Calculated properties

At the Boltzmann equation in PBEsol level, RbK2InAs2 in Ibam (temperature: 300) shows an average phonon thermal conductivity at 300 K from Boltzmann transport with the PBEsol functional of 0.50 W m⁻¹ K⁻¹, a lattice thermal conductivity along the least conductive direction at 300 K (BTE, PBEsol) of 0.46 W m⁻¹ K⁻¹, a κ_L,max/κ_L,min at 300 K from the PBEsol phonon BTE of 1.17, a mean frequency-normalised phonon broadening at 300 K from Boltzmann transport with the PBEsol functional of 6.50 % and a ratio of off-diagonal to total phonon thermal conductivity at 300 K in a PBEsol BTE calculation of 30.00 %. According to r2SCAN+rVV10, GaHf3N2 in P6_3/mmc has a net spin moment of 0.00 Bohr magnetons per atom. According to r2SCAN meta-GGA, the Cu2Be7SnTe10(1 1 0) surface in P-42_1m (remark: may be polar) has a surface energy σ of 0.38 J m-2. At the r2SCAN meta-GGA level, the RuBe3(1 1 1) surface in Pmma (remark: may be polar) shows a surface energy σ of 2.87 J m-2. At the r2SCAN+rVV10 level, HfSn2S4 in Pbam shows a density of 4.93 g/cm3, an energy above the lowest-energy combination of other phases of 31 meV atom⁻¹ and a cohesive energy per atom of 4.75 eV atom⁻¹. According to r2SCAN meta-GGA, sinoite (disilicon dinitride oxide) has a ΔE_f of -1.85 eV atom⁻¹. As measured, it has a formation enthalpy of -887.5 kJ/mol (sinoite, 298.15 K). According to r2SCAN meta-GGA, the (20-21) surface of ScS in P63/mmc has a surface energy σ of 0.93 J m-2. At the r2SCAN+rVV10 level, CaPr3Te4 in Pm-3m shows a mean atomic volume of 32.4 A^3/atom. At the r2SCAN meta-GGA level, Y3AgCuAuTe6 in P3 (temperature: 300) shows a r2SCAN-BTE phonon thermal conductivity at 300 K, maximised over all directions of 0.64 W m⁻¹ K⁻¹, an average lattice thermal conductivity κ_L at 300 K without isotope scattering (Boltzmann transport equation, r2SCAN) of 0.58 W m⁻¹ K⁻¹, a four-phonon scattering rate of heat-carrying phonons normalized to their total rate at 300 K (Boltzmann equation, r2SCAN functional) of 23.5 %, a mean free path above which phonons carry half of the heat at 300 K (Boltzmann transport, r²SCAN) of 33.8 nm, a lattice thermal conductivity along the a axis at 300 K from the Boltzmann transport equation with r2SCAN of 0.64 W m⁻¹ K⁻¹ and a r2SCAN lattice thermal conductivity κ_L in the b direction at 300 K from the phonon Boltzmann equation of 0.64 W m⁻¹ K⁻¹. At the r2SCAN meta-GGA level, Ti5N6 in C2/m shows a calculated electronic band gap of 0.00 eV. At the DFT (PBEsol) level, the Ca2Ta2O6F(1 1 1) surface in Fd-3m (remark: perhaps lowered by a distortion) shows a surface energy σ of 0.83 J m-2. According to r2SCAN meta-GGA, DyZnGa in P63mc has a ΔE_f of -0.68 eV atom⁻¹. According to r2SCAN meta-GGA, FeW2O6 in Immm (wavelength: 633, thickness: 10) has a color coordinate a* of 47, a b* component in CIE L*a*b* color space of 10, a chroma √(a*² + b*²) of 48, an integrated solar absorptance A_sol of an optically flat surface of 46 %, a daylight transmittance at a film thickness of 10 nm of 89 % and an energy width of the hyperbolic regime of 0.00 eV. At the r2SCAN+rVV10 level, ScZr2Te2 in I4mm shows a density of 6.10 g/cm3, an energy above the lowest-energy combination of other phases of 119 meV atom⁻¹, a cohesive energy per atom of 5.13 eV atom⁻¹ and a DOS at the Fermi level of 0.20 per eV per atom. According to r2SCAN+U, Fe12O13 in P-1 has a maximum magnetic moment on an individual atom of 3.90 μ_B, a saturation magnetization of 0.00 T and an energy of the lowest non-ferromagnetic order relative to the ferromagnetic state of -45 meV per magnetic atom. At the HSE06 hybrid DFT level, CdZn5Se3S3 in P1 shows a net spin moment of 0.00 Bohr magnetons per atom. According to HSEsol, MgIn4Se7 in P2_1 has a calculated electronic band gap of 1.63 eV. At the r2SCAN+rVV10 level, Y2ZnGaSiAsO2 in R3m shows a net spin moment of 0.00 Bohr magnetons per atom. At the r2SCAN meta-GGA level, Fe3Ni in P4/mmm shows a maximum magnetic moment on an individual atom of 2.90 μ_B, a saturation magnetization of 2.28 T, a modulus of the electron spin polarization P(E_F) of 57 % and an energy of the lowest non-ferromagnetic order relative to the ferromagnetic state of 69 meV per magnetic atom. At the r2SCAN meta-GGA level, the LuHfPt2Sn2(1 0 0) surface in I-42d shows a surface energy σ of 1.56 J m-2. According to r2SCAN meta-GGA, the Hf3CN(0001) surface in R-3 has a surface energy σ of 2.53 J m-2. According to r2SCAN's bands fitted to HSE06's (with spin-orbit coupling), LiGa6Si in Imma has an E_g of the adopted band structure in HSE06 with spin-orbit interaction of 0.85 eV. According to r2SCAN+rVV10, BiGaGe2Te6 in R3 has a mean atomic volume of 31.5 A^3/atom. According to HSE06 hybrid DFT, LiHfPtGa in F-43m has a mean atomic volume of 15.4 A^3/atom.